First-principles data

When the (001) surface of Ba2AgAu3Zn4 in P-4m2 (ending in half a plane of Ba over Zn and, on the other side, ending in half a plane of Ba over Au) is calculated with r2SCAN meta-GGA, the average surface energy is 0.76 J m-2 and the mean tensile surface stress τ (in-plane average) is 0.4 N/m.

We ran r2SCAN meta-GGA on the (001) Sc5AsSe4 surface in Immm (ScSe-terminated, with ScSe beneath and, on the other side, Se-terminated, with Sc beneath) and found that its average surface energy is 0.89 J m-2 and its mean tensile surface stress τ (in-plane average) is 1.1 N/m.

When the (1-23) surface of Ge3Si13 in P1 (ending in Ge2Si6 over GeSi7 and, on the other side, ending in GeSi7 over Ge2Si6) is calculated with r2SCAN meta-GGA, the average surface energy is 1.57 J m-2 and the mean tensile surface stress τ (in-plane average) is 0.4 N/m.

When the (001) LaPt3Ga4 surface in P4/mmm (La-terminated, with Pt beneath and, on the other side, Pt-terminated, with 2 Ga beneath) is calculated with r2SCAN meta-GGA, the average surface energy is 1.41 J m-2 and the mean tensile surface stress τ (in-plane average) is 0.2 N/m.

We ran r2SCAN meta-GGA on the (001) WMoFeB2 surface in Imm2 (FeB2-terminated, with Mo beneath and, on the other side, W-terminated, with Mo beneath) and found that its average surface energy is 3.53 J m-2 and its mean tensile surface stress τ (in-plane average) is 2.9 N/m.

We ran r2SCAN meta-GGA on the (10-11) BaAlGe surface in P-6m2 (Al-terminated, with Ba beneath and, on the other side, Ge-terminated, with Ba beneath) and found that its average surface energy is 0.59 J m-2 and its mean tensile surface stress τ (in-plane average) is 0.7 N/m.

When the (100) V3MoS8 surface in Cm (terminated by 2 S, with VMo beneath and, on the other side, terminated by 2 S, with 2 V beneath) is calculated with r²SCAN+rVV10, the average surface energy is 0.19 J m-2, the cleavage energy per unit area is 24.3 meV/Å² and the mean tensile surface stress τ (in-plane average) is 0.1 N/m.

When the (001) Rh2VSn surface in I4/mmm (VSn-terminated, with 2 Rh beneath and, on the other side, terminated by 2 Rh, with VSn beneath) is calculated with r2SCAN meta-GGA, the average surface energy is 2.02 J m-2 and the mean tensile surface stress τ (in-plane average) is 2.8 N/m.

When the (110) T2-phase Ta5GeB2 surface (terminated by half a layer of Ta, with Ta2Ge2 beneath and, on the other side, terminated by half a layer of Ta, with B beneath) is calculated with r2SCAN meta-GGA, the average surface energy is 3.14 J m-2 and the mean tensile surface stress τ (in-plane average) is 3.5 N/m.

When the (210) CrCoP surface in Pnma (P-terminated, with Cr beneath) is calculated with r2SCAN meta-GGA, the average surface energy is 1.74 J m-2 and the mean tensile surface stress τ (in-plane average) is 1.6 N/m.

When the (110) filled skutterudite EuFe4P12 surface (terminated by 2 P, with Fe2P2 beneath and, on the other side, P-terminated, with 2 P beneath) is calculated with r2SCAN meta-GGA, the average surface energy is 1.60 J m-2 and the mean tensile surface stress τ (in-plane average) is -0.3 N/m.

When the (10-11) Chevrel phase CaMo6S8 surface (Ca-terminated, with S beneath and, on the other side, S-terminated, with MoS beneath) is calculated with r2SCAN meta-GGA, the average surface energy is 0.59 J m-2 and the mean tensile surface stress τ (in-plane average) is -0.9 N/m.

When the (10-1) La4GeAsSe2 surface in P2/m (La2GeSe-terminated, with La2AsSe beneath and, on the other side, La2AsSe-terminated, with La2GeSe beneath) is calculated with r²SCAN+rVV10, the average surface energy is 0.78 J m-2 and the mean tensile surface stress τ (in-plane average) is 0.9 N/m.

We ran r2SCAN meta-GGA on the (100) NdRh3C surface in Pm-3m (NdRh-terminated, with Rh2C beneath and, on the other side, Rh2C-terminated, with NdRh beneath) and found that its average surface energy is 1.71 J m-2 and its mean tensile surface stress τ (in-plane average) is 3.7 N/m.

We ran r²SCAN+rVV10 on the (11-1) surface of Ba7SrPd3 in Cm (ending in 2 Ba over Pd, 2 Ba and 2 Ba and, on the other side, ending in Sr over Ba) and found that its average surface energy is 0.46 J m-2 and its mean tensile surface stress τ (in-plane average) is 0.1 N/m.

We ran r2SCAN meta-GGA on the (110) Ag2Mn3V3O12 surface in C2/c (O-terminated, with O, MnO2 and V beneath and, on the other side, terminated by O (out of MnO3), with O and V beneath) and found that its average surface energy is 0.71 J m-2 and its mean tensile surface stress τ (in-plane average) is 0.9 N/m.

We ran r2SCAN meta-GGA on the (110) type-I clathrate Ba4Au3Si20 surface (BaAu-terminated, with Si beneath and, on the other side, Si-terminated, with 2 Si beneath) and found that its average surface energy is 0.94 J m-2 and its mean tensile surface stress τ (in-plane average) is -0.1 N/m.

We ran r²SCAN+rVV10 on the (001) calcium diantimonide surface in P21/m (Ca-terminated, with Sb beneath and, on the other side, Sb-terminated, with Sb beneath) and found that its average surface energy is 0.56 J m-2 and its mean tensile surface stress τ (in-plane average) is 1.5 N/m.

We ran r2SCAN meta-GGA on the (001) surface of Sr4Ti5Si4O22 in C2/m (ending in 2 O over Sr2Si and, on the other side, ending in 2 O over Ti4O4) and found that its average surface energy is 1.17 J m-2, its offset of occupied surface levels above the VB edge is 1.15 eV and its mean tensile surface stress τ (in-plane average) is 0.5 N/m.

When the (001) Sc2ZrCu surface in P4/mmm (Sc-terminated, with Cu beneath and, on the other side, Zr-terminated, with Sc beneath) is calculated with r2SCAN meta-GGA, the average surface energy is 1.50 J m-2 and the mean tensile surface stress τ (in-plane average) is 1.0 N/m.

When the (001) surface of SrRuO3 in C2221 (ending in half a plane of O over SrO, O and Ru and, on the other side, ending in half a plane of O over Ru) is calculated with r2SCAN meta-GGA, the average surface energy is 1.44 J m-2 and the mean tensile surface stress τ (in-plane average) is -0.8 N/m.

When the (101) ScAg2 surface in I4/mmm (terminated by half a layer of Ag, with Ag beneath and, on the other side, terminated by half a layer of Ag, with Sc beneath) is calculated with r2SCAN meta-GGA, the average surface energy is 1.57 J m-2 and the mean tensile surface stress τ (in-plane average) is 1.2 N/m.

When the (110) Ti2VAl3 surface in Cmmm (V-terminated, with Al beneath and, on the other side, Al-terminated, with Ti, Al and Ti beneath) is calculated with r2SCAN meta-GGA, the average surface energy is 2.08 J m-2 and the mean tensile surface stress τ (in-plane average) is 0.9 N/m.

We ran r2SCAN meta-GGA on the (111) ZrMn4Al surface in F-43m (terminated by 3 Mn, with Zr beneath and, on the other side, Al-terminated, with Mn beneath) and found that its average surface energy is 1.64 J m-2 and its mean tensile surface stress τ (in-plane average) is -0.7 N/m.